DFT results

Q: What does TM give for MgZrN2 in Pnma (remark: doubtful: it includes the strain energy of another functional's geometry)?
A: The formation energy from the elements is -1.40 eV/atom.

Task: estimate the PET-OMat-S (machine-learned potential) result for ordered Cu2HgSiS2Te1.5Se0.5 in P1.
Answer: formation energy from the elements -0.25 eV/atom

Task: estimate the PBEsol result for BaSr3IrS6 in R-3c.
Answer: formation energy from the elements -1.58 eV/atom

Q: What does r2SCAN+SOC give for BeZn7Te8 in Amm2?
A: The formation energy from the elements is -0.54 eV/atom.

Task: estimate the r2SCAN result for Ag5Cu4 in Fmmm.
Answer: formation energy from the elements 0.04 eV/atom

Q: What does r2SCAN give for RhZn8 in I4/mmm?
A: The formation energy from the elements is -0.14 eV/atom.

Q: What does PET-MAD-S 1.6 (machine-learned potential) give for V3Pd6CuAg2 in Cmmm?
A: The formation energy from the elements is -0.20 eV/atom.

Q: What does MS1 give for Pb2CdSTe2 in P-3m1 (remark: doubtful: it includes the strain energy of another functional's geometry)?
A: The formation energy from the elements is -0.36 eV/atom.

Q: What does PBEsol give for FrK2H3 in P-3m1?
A: The formation energy from the elements is -0.17 eV/atom.

Task: estimate the PBEsol result for La2GaTe in R-3m.
Answer: formation energy from the elements -0.99 eV/atom

Q: What does BLYP give for ZnIn2Se4 (zinc indium selenide) in P-42m (remark: doubtful: it includes the strain energy of another functional's geometry)?
A: The formation energy from the elements is -0.58 eV/atom.

Task: estimate the PET-OMAD-S+D3(BJ) (machine-learned potential) result for MgI2 (magnesium iodide) in P3m1.
Answer: formation energy from the elements -1.42 eV/atom
Experimentally, MgI2 (P-3m1) has a formation enthalpy of -86 kcal/mol (298 K).